DFT results

Calculations on an O atom (bonded to 1 In and 2 Ga; 2.86 Å from the defect) at an O vacancy holding two H (charge +2; as one H on metal and a hydroxyl; the missing O was bonded to 1 In, 1 Ga and 1 Zn; nearest metals Ga at 1.6 Å, Zn at 2.0 Å, Zn at 3.0 Å, In at 3.0 Å and In at 3.6 Å) in underdense amorphous InGaZnO$_4$ of density 5.24 g/cm³ with LAK on r2SCAN geometries (remark: such values missed their lab check; a learned potential made the glass) yield a NQCC C_Q for ¹⁷O of 4.97 MHz.